Simulation summary

[ωB97M-V/SMD//B3LYP-D4 with no outer waters] [Sn(C5H7O2)(OH)(H2O)] in aqueous solution, distorted seesaw, singlet, ligand bound by 2 carbonyl O; ligand, in any protonation state: acetylacetonate: lowest Wiberg bond order from Sn to the ligand's carbonyl O = 0.38, highest Wiberg bond order from Sn to the ligand's carbonyl O = 0.40, Sn-OH bond order (Wiberg) = 0.63, Wiberg bond index for Sn–O(aqua) = 0.12